| crystal | space group | case | theory | result |
|---|---|---|---|---|
| orthorhombic Mg4NiRh | Cmmm | - | DFT-LDA | electronic density of states near the Fermi level (within about 0.2 eV) 0.392 states/eV per atom |
| MgRuGa | Pmmm | - | WC | electronic density of states near the Fermi level (within about 0.2 eV) 0.588 states/eV per atom; mean Fermi speed 4.548 10⁵ m/s |
| B2 RhAl | Pm-3m | -1% biaxial strain in the (110) plane | GW (G₀W₀@PBEsol) | electronic density of states near the Fermi level (within about 0.2 eV) 0.228 states/eV per atom; mean Fermi speed 5.815 10⁵ m/s |
| trigonal In2NAs | P3m1 | +3% (10-10) biaxial strain | DFT-LDA | electronic density of states near the Fermi level (within about 0.2 eV) 0.203 states/eV per atom; E_strain 15.18 meV/atom; average in-plane normal stress (+ tensile, − compressive) 3.723 GPa |
| hexagonal RuCo5 | P-62m | - | optB88-vdW | electronic density of states near the Fermi level (within about 0.2 eV) 1.521 states/eV per atom; spin polarization ratio near the Fermi energy 12.95 %; highest spin moment of any atom 1.214 Bohr magnetons |
| rhombohedral RuNi | R-3m | - | DFT-LDA | electronic density of states near the Fermi level (within about 0.2 eV) 1.293 states/eV per atom; mean Fermi speed 3.778 10⁵ m/s |
| orthorhombic Mo2RuNi | Pmm2 | - | r2SCAN meta-GGA | electronic density of states near the Fermi level (within about 0.2 eV) 0.977 states/eV per atom; mean Fermi speed 3.598 10⁵ m/s; direction-averaged Drude plasma frequency 5.605 eV; ρ × λ (directional average) 6.960 10⁻¹⁶ Ω m²; energy relative to the P4/mmm phase 62.94 meV/atom |
| MnCu5 | Cmmm | - | r2SCAN meta-GGA | electronic density of states near the Fermi level (within about 0.2 eV) 0.351 states/eV per atom; spin polarization ratio near the Fermi energy -15.02 %; highest spin moment of any atom 4.006 Bohr magnetons |